Calculated properties

LiSrSb (Pnma) / DFT-r2SCAN / ΔrE for release of Sb(s): 3.40 eV per Sb atom